| Compound | Case | Theory | Remark | ¹¹⁵In nuclear quadrupole coupling constant (C_Q) [MHz] |
|---|---|---|---|---|
| amorphous form of InGaZnO4 | In atom (bonded to 5 O; 3.38 Å from the defect) at an O vacancy (charge +2; the missing O was bonded to 1 Ga and 2 Zn; nearest metals Zn at 1.9 Å, Ga at 2.1 Å, Zn at 2.6 Å, Zn at 2.8 Å and Zn at 3.3 Å) | HSE06 on r²SCAN geometries | such values missed their lab check, which had only other elements; a learned potential made the glass | -181 |